DFT results

| formula | symmetry | system | functional | depth of EF below the CBM at room temperature [eV] |
|---|---|---|---|---|
| trigonal GaAlN2 | P3m1, No. 156 | density: 18, kelvin: 300, masses: electron 0.25 hole 2.75 | the equilibrium of donors and electrons | 0.08 |